DFT results

crystal; system; method; remark; bond length Ta-H [Å]; shortest bond length Ta-Ta [Å]; longest bond length Ta-Ta [Å]; bond length Ta-C (to the adsorbate) [Å]
adsorbate-free Ta (110) facet; "surface Ta atom (bonded to H and 10 Ta, and to C of the adsorbate; 0.1 Å above the adsorbate-free surface's top heavy atom; one of 2 alike) beside the adsorbed product of the step OMe* → H2C=O* + H* (earlier: OMe is adsorbed alone), coverage 0.81 per nm²"; r2SCAN+rVV10; the product may have lower forms; 2.01; 2.80; 3.33; 2.49